According to GGA-PBEsol, Ru$_3$B$_2$ (space group Imma) has a cell volume per atom of 11 Å³ per atom.